Task: estimate the HSE06 hybrid DFT result for a boron–vacancy defect pair (B$_\text{Si}$–V$_\text{N}$) in β-Si$_{3}$N$_{4}$ in No. 176 (charge +1, spin 1/2, on the N site with 3 Si at a mean 1.73 Å, about Cs symmetry, nucleus: N with 3 Si at 1.70 to 1.76 Å, 1.7 Å from the atom with the most spin) (remark: this charge is never the stable one).
Answer: PAW-sphere p spin population of the atom 0.022 electrons

Q: What does HSE06 hybrid DFT give for an arsenic-on-aluminum substitution (As$_\text{Al}$) in sapphire (Al$_{2}$O$_{3}$) (charge -3, spin 1/2, about C1 symmetry, nucleus: O with 3 Al at 1.81 to 1.85 Å and 1 As at 1.99 Å, 1.99 Å from the atom with the most spin) (remark: this charge is never the stable one)?
A: The PAW-sphere p spin population of the atom is 0.042 electrons.

Task: estimate the HSE06 hybrid DFT result for a nitrogen-on-oxygen substitution (N$_\text{O}$) in c-In$_{2}$O$_{3}$ (charge +3, spin 1, about C1 symmetry, nucleus: O with 4 In at 2.15 to 2.25 Å, 2.86 Å from the atom with the most spin).
Answer: PAW-sphere p spin population of the atom 0.027 electrons

Q: What does HSE06 hybrid DFT give for Fe on Ga's site next to a vacancy of Ga in wurtzite GaN in P63mc (charge -3, spin 5/2, about C1 symmetry, nucleus: N with 1 Fe at 1.83 Å and 2 Ga at 1.85 to 1.86 Å, 1.83 Å from the atom with the most spin)?
A: The PAW-sphere p spin population of the atom is 0.219 electrons.

Q: What does HSE06 hybrid DFT give for Ge on Ti's site in anatase TiO2 in I41/amd (charge +1, spin 1/2, about Cs symmetry, nucleus: O with 1 Ge at 1.97 Å and 2 Ti at 2.09 to 2.30 Å, with the most spin)?
A: The PAW-sphere p spin population of the atom is 0.700 electrons.

Q: What does HSE06 hybrid DFT give for a carbon–fluorine defect pair (C$_\text{Si}$–F$_\text{O}$) in quartz (SiO$_{2}$) in No. 154 (charge 0, spin 1/2, about C1 symmetry, nucleus: O with 2 Si at 1.61 Å, 3.76 Å from the atom with the most spin)?
A: The PAW-sphere p spin population of the atom is 0.002 electrons.

Q: What does HSE06 hybrid DFT give for Mo on Hf's site in monoclinic HfO2 in P21/c (charge -3, spin 1/2, about C1 symmetry, nucleus: O with 3 Hf at 2.08 to 2.14 Å, 2.77 Å from the atom with the most spin) (remark: this charge is never the stable one)?
A: The PAW-sphere p spin population of the atom is 0.013 electrons.

Task: estimate the HSE06 hybrid DFT result for a nitrogen–nitrogen defect pair (N$_\text{O}$–N$_\text{O}$) in ZnO (charge +1, spin 1/2, about C1 symmetry, nucleus: N with 1 N at 1.18 Å and 2 Zn at 2.10 to 2.16 Å, part of the defect and with the most spin) (remark: this charge is never the stable one).
Answer: PAW-sphere p spin population of the atom 0.293 electrons